Simulation summary

DFT (LDA) predicts that MgZr4Co5 [P4/mmm] (remark: doubtful) has a density of states N(E) averaged over approximately EF ± 0.2 eV of 0.929 states/eV per atom and a maximum local spin moment of 0.000 Bohr magnetons. DFT-PBEsol predicts that ScNbCo4 [F-43m] has a volume of 12 Å³/atom. PBEsol+SOC predicts that BaLaMn2S5 [P4/mmm] has a theoretical band gap of 0.0 eV. DFT-PBEsol gives Mn7Ga [I4/mmm] an enthalpy of formation of 0.0 eV/atom.